crystal & space group & theory & remark & top optical phonon [cm-1] \\
\hline
Co2IrSi6 & Immm, No. 71 & MACE-MPA-0 (machine-learned potential) & without LO-TO splitting & 382 \\